TlWOCl$_{4}$ [C2/m] was studied in r2SCAN+U+rVV10, where its O quadrupolar coupling constant C$_{Q}$ (absolute value) equals 0.865 MHz and its frequency of the uppermost O NQR line equals 0.257 MHz.